gaseous SeCl4, name: selenium tetrachloride by PBE0-D3(BJ)//ωB97X-D3(BJ) (remark: not checked against measurements) → vertical ionization energy 10.30 eV, adiabatic ionization energy (the cation is in loosely held pieces) 9.77 eV, vertical electron affinity 2.07 eV, anion vertical detachment energy 4.70 eV
GaInO<sub>4</sub>Zn [R3m], vacancy on the O sublattice, ordered configuration, Ga1In3-coordinated O site, defect charge +2, 1×10²⁰ defects per cm³, scattering by free carriers not included by PBEsol (partly with r2SCAN force constants) + T-matrix and Boltzmann transport (remark: the same calculation in r2SCAN missed its lab check on dopants that give free carriers; the defect's scattering is probably a little low; the real, disordered material conducts heat much less well; a lower structure may have been missed; this charge state may not be the stable one) → lattice thermal conductivity at 300 K (perpendicular to c) 21.2 W/(m K), lattice thermal conductivity at 300 K (along c) 16.0 W/(m K)
alpha-quartz O<sub>2</sub>Si, fluorine-boron pair (FO–BSi), charge 0, C1 symmetry, local vibrational mode: the 5th highest of 5, in a phonon gap by DFT-r2SCAN (remark: its lab check passed, but had no case like this; may lie within the host's longitudinal optical band) → isotope shift of the harmonic wavenumber (¹⁰B in place of ¹¹B at the defect's B) 6.9 cm-1
aqueous-phase reaction between H<sub>2</sub>O<sub>2</sub> and Zr(OH)<sub>3</sub>(OSi(OH)<sub>3</sub>) producing Zr(OH)<sub>3</sub>(OOH) and Si(OH)<sub>4</sub>, undissociated solutes at 1 mol L⁻¹ in pure water, no explicit solvent molecules by ωB97M-V/SMD//B3LYP-D4 (remark: checked against only a few measurements) → Gibbs energy of reaction at 25 °C 10.5 kJ/mol, electronic energy of reaction 11.4 kJ/mol
fluorinated ZnO(10-10) in the wurtzite structure, 11.9×10¹⁴ F/cm², reaction Zn(C2H5)* + F* + C2H6(g) → Zn(C2H5)2* + HF(g) at a top Zn atom (originally bonded to 4 F and 1 O), A = 1.34 nm² per surface cell by rev-vdW-DF2//r2SCAN+rVV10 (remark: not checked against measurements; a state may be metastable; the surface is metastable, as it has a lower form) → reaction energy of the ligand's uptake 1.55 eV
*CH<sub>3</sub>CNHCH<sub>2</sub> → *CH<sub>3</sub>CNHCH + *H over Rh(111) by RPBE//rev-vdW-DF2 (remark: not checked against measurements) → reaction energy (each species adsorbed separately) -0.31 eV
HCl on Si-terminated MnP-type RhSi(011), axes b < a < c by detailed balance with unit sticking on r2SCAN+rVV10//rev-vdW-DF2 (remark: the same calculation in rev-vdW-DF2 missed its lab check on binding energies) → log10 of the desorption rate constant in s⁻¹ (200 °C) 10.4, log10 of the desorption rate constant in s⁻¹ (300 °C) 11.0, log10 of the desorption rate constant in s⁻¹ (400 °C) 11.4
Mg on Ta's site in amorphous Ru37Ta37N26, mean over sites by RPBE on r2SCAN geometries (remark: not checked against measurements; a learned potential made the glass; only 2 sites gave a value) → substitution energy (against bulk Mg and bulk Ta) 0.96 eV
bare TiN(100), (2,4-dimethylpentadienyl)(ethylcyclopentadienyl)ruthenium adsorbed on a full inhibitor layer of acetic acid (bound by AcOH → C2H3O2* + ½ H2; 5.6 per nm²), less one molecule per cell,, 1.78 nm² cell by r2SCAN+rVV10 → shortest distance from the molecule's C to the surface's Ti 3.21 Å, height of the precursor's Ru above the undisturbed layer's top heavy atom 1.0 Å, net Bader charge of the adsorbed molecule 0.01 e
wurtzite AlN [P6<sub>3</sub>mc], hydrogen replacing nitrogen (HN), charge state +2 by HSE06 (partly with r2SCAN force constants) + T-matrix (remark: not checked against measurements; the defect's scattering is probably a little low; a weak resonance can come from the cell's size) → resonant phonon-scattering frequency 4.2 THz
bare α-Al2O3(0001), F atom (bonded to C, and to Al of the surface) of intact adsorbed CF3COOH, coverage 0.73 per nm² by r2SCAN ΔSCF on r2SCAN+rVV10 geometries (remark: not checked against measurements; at best metastable, as a reacted form is lower; a bond of the surface opens) → core-level F 1s binding-energy shift (relative to F bonded to C in gaseous CF3COOH) -1.29 eV, initial-state part of the F 1s shift (relative to F bonded to C in gaseous CF3COOH) 0.40 eV, final-state (screening) part of the F 1s shift (relative to F bonded to C in gaseous CF3COOH) -1.69 eV
amorphous Si<sub>3</sub>N<sub>4</sub>, surface groups: 4.3 NH<sub>2</sub>/nm² + 4.3 NH/nm², reaction N-H* + RuCpEt(CO)2 → N-Ru(C5H5)(CO)2* + C2H6 (RuCpEt(CO)2 = dicarbonyl(cyclopentadienyl)(ethyl)ruthenium), 1.16 nm² surface unit cell, gas-phase pressure of 10 Pa by transition-state theory on ωB97M-V//r2SCAN+rVV10 (remark: r2SCAN+rVV10 missed its lab check on sticking probabilities; its edge-sharing tetrahedra may be unusually reactive; one patch of a glass that a learned potential made; the slab has a lower form; with estimated vibrations) → log10 of the rate constant of the reaction from the adsorbed state in s⁻¹ (250 °C) -13.7
Ga dangling bond (backed by three As) with added H near the interface of HfO2 on GaAs(110), 0.9 Å into the GaAs from interface 1, its upper (110) face against HfO<sub>2</sub> by DFT-r2SCAN (remark: one site in one model; one charge is only metastable; a lower structure may be missing; the same calculation in HSE06 missed its lab check) → transition level above valence band of GaAs (0/-2) 1.08 eV
pristine W(110), HfCl4 adsorbed on a full inhibitor layer of (dimethylamino)dimethyl(octyl)silane (bound by SiMe2(nOct)(NMe2) → SiC11H26N* + CH3*; 1.3 per nm²), slab cell with a surface area of 1.48 nm² by r2SCAN+rVV10 (remark: not checked against measurements; it binds more strongly between the inhibitors) → molecular adsorption energy (negative if bound) -0.54 eV
Br-covered Si(001)-2×1, neutral Ge atom on Si's site, 2.36 nm² cell by r2SCAN+rVV10 → mean length of the Ge atom's bonds to the host (in the sixth atomic layer) 2.39 Å, mean length of the Ge atom's bonds to the host (in the ninth atomic layer) 2.39 Å
gaseous SOBr2, name: thionyl bromide by ωB97M-V//ωB97X-D3(BJ) (remark: not checked against measurements) → vertical ionization energy 10.48 eV, adiabatic ionization energy 10.23 eV, vertical electron affinity 1.11 eV, adiabatic electron affinity 2.67 eV
surface decomposition of WO<sub>2</sub>F<sub>2</sub>* to WO<sub>2</sub>F* + F* on the Si termination of tetragonal-phase WSi<sub>2</sub>(112) by harmonic transition-state theory on rev-vdW-DF2 (remark: this method missed its lab check on barriers; the barrier may be too low, as DFT didn't follow the whole path) → log10 of the forward rate constant in s⁻¹ (200 °C) 8.4, log10 of the forward rate constant in s⁻¹ (300 °C) 9.1, log10 of the forward rate constant in s⁻¹ (400 °C) 9.6, log10 of the backward rate constant in s⁻¹ (300 °C, per site at unit coverages) 1.5, log10 of the reaction probability per collision from the gas (300 °C) 0.0
the gas-phase dissociative ionization e⁻ + WBr6 → WBr5⁺ + Br + 2 e⁻ by ωB97M-V//ωB97X-D3(BJ) (remark: not checked against measurements) → thermochemical threshold energy at 0 K 9.52 eV
Ru(Me-amd)2(CO)2 adsorbed on Ru(0001), Me-amd: N,N'-dimethylacetamidinate by detailed balance with unit sticking on rev-vdW-DF2 (remark: this method missed its lab check on binding energies) → log10 of the desorption rate constant in s⁻¹ (200 °C) -14.9, log10 of the desorption rate constant in s⁻¹ (300 °C) -8.2, log10 of the desorption rate constant in s⁻¹ (400 °C) -3.5
o-Hf<sub>0.5</sub>Zr<sub>0.5</sub>O<sub>2</sub>(100)/a-SiO<sub>2</sub> heterostructure, Hf atom (bonded to 8 O at 2.07 to 2.51 Å; 1.1 Å into the orthorhombic Hf0.5Zr0.5O2 from the interface) in a stack by r2SCAN ΔSCF on HSE06 geometries (remark: atoms' shifts narrowly missed their lab check; one small model of the interface; the alloy is an ordered stand-in; the frozen core made Hf's shifts 21% too large in test molecules) → core-level Hf 4f binding-energy shift (relative to the mean line inside the orthorhombic Hf0.5Zr0.5O2) 0.39 eV
fluorinated monoclinic HfO2(-111), with 18.3 F per nm², ligand transfer F* + Si(CH3)4 → CH3* + SiF(CH3)3, which hands CH3 to a top Hf atom (originally bonded to 5 F and 3 O), 1.31 nm² cell by HSE06-D3(BJ)//r2SCAN+rVV10 (remark: not checked against measurements; other bonds change too; the product has a lower form; the starting site has a lower form; the surface is metastable, as it has a lower form) → reaction energy (from the separated reactants to the separated products) 1.32 eV, desorption energy of the gaseous product 1.16 eV
clean Si<sub>0.75</sub>Ge<sub>0.25</sub>(001)-(2×1) strained to Si (−1.0%), reaction SiH3CH3(g) → SiH2CH3* + H* (dissociative adsorption) at the two atoms of one dimer (bare Si and bare Si), lateral cell area of 2.36 nm² by rev-vdW-DF2//r2SCAN+rVV10 (remark: r2SCAN+rVV10 missed its lab check on barriers; one random arrangement of the alloy) → activation barrier (from the adsorbed state) 0.47 eV, transition-state energy (relative to the separated reactants) -0.11 eV, reverse barrier 1.93 eV, overall barrier (largest rise from any state to a later one) 0.47 eV
the gas-phase dissociative ionization e⁻ + Mo(OH) → Mo⁺ + OH + 2 e⁻ by PBE0-D3(BJ)//ωB97X-D3(BJ) (remark: not checked against measurements) → thermochemical threshold energy at 0 K 10.67 eV
a shorted capacitor of tetragonal (P4mm) PbTiO3 (001) between SrO-ended SrRuO3(001) electrodes, 17 cation planes thick, ending in TiO2, cubic perovskite SrRuO3 strained to fit the film, abrupt single-domain model, with Zr in place of all the outermost cations at its top interface, polarized toward the top interface, planes counted from the interface that the polarization points away from by r2SCAN+rVV10 (remark: not checked against measurements) → mean cation Bader charge in cation plane 7 2.31 e, mean cation Bader charge in cation plane 8 1.44 e, mean cation Bader charge in cation plane 9 2.31 e, mean cation Bader charge in cation plane 10 1.44 e, mean cation Bader charge in cation plane 11 2.31 e, mean cation Bader charge in cation plane 12 1.44 e
one He atom on free-standing graphene with a six-atom hole (one ring) whose 6 rim atoms each carry one H by RPBE-D3(0) on r2SCAN+rVV10 geometries (remark: r2SCAN+rVV10 missed its lab check on the few such cases measured) → adsorption energy (in its physisorption well, negative if bound) -0.036 eV
interface between two L1_2-Al<sub>3</sub>Sc(111) slabs with 27.7 interfacial O atoms per nm², stacking from bottom to top, close-packed rows parallel, leads aligned by DFT-r2SCAN (remark: an idealized interface; a lower structure may exist) → shortest O-Al distance 1.86 Å, shortest O-Sc distance 2.08 Å
Al [Fm-3m], suspended 0.66 nm diameter [110]-oriented nanowire, 6 atoms per unit cell by DFT-r2SCAN → density of states at the Fermi level 0.596 states/(eV atom)
ZrO<sub>2</sub> in the antipolar Pbca structure, dual-substituted on the cation sublattice with 6.25% Y and 6.25% Ta, on a (001) polar-phase template at -2% epitaxial strain, in its own energetically favored orientation, one Zr<sub>28</sub>Y<sub>2</sub>Ta<sub>2</sub>O<sub>64</sub> quasirandom configuration by r2SCAN+rVV10 → mean Bader charge of Y 2.25 e, mean Bader charge of Zr 2.69 e, mean Bader charge of Ta 3.04 e, mean Bader charge of O -1.34 e
gaseous AlMe2Cl(C2H4) by PBE0-D3(BJ) → dipole moment 3.52 D, HOMO energy -7.52 eV, computed HOMO-LUMO gap 6.19 eV, zero-point energy 331.9 kJ/mol, standard entropy at 298 K 420 J/(mol K), harmonic wavenumber of the strongest infrared band 695 cm-1
CaCu<sub>2</sub>Sn<sub>2</sub> [C2/m], relaxed using the r2SCAN functional, b the shortest axis and a the longest by HSE06 + Boltzmann transport with a constant mean free path (remark: the same calculation in r2SCAN missed its lab check) → apparent carrier density from the size of the mean Hall coefficient at 295 K 2.66 ×10²² cm⁻³, Hall mobility at 295 K per nm of mean free path 1.55 cm²/(V s)
2×1-reconstructed Si(100) slab with both atoms of every dimer singly H-terminated, Cl atom (bonded to Ga; one of 3 alike) of intact adsorbed GaCl3, adsorbed at a surface density of 0.85 × 10¹⁴ per cm² by r2SCAN ΔSCF on r2SCAN+rVV10 geometries (remark: its lab check passed, but had no case like this; at best metastable, as a reacted form is lower) → core-level Cl 2p3/2 binding energy (from the vacuum level of the adsorbate-free surface, calibrated to one measured line) 203.80 eV
Mo_i in amorphous HfAl<sub>2</sub>O<sub>5</sub>, charge state q = +3, electron chemical potential at midgap, average over the cells' most stable sites by HSE06 on r2SCAN geometries (remark: not checked against measurements; a learned potential made the glass; the glass settled further in some cells) → solution energy (against a free Mo atom) -3.96 eV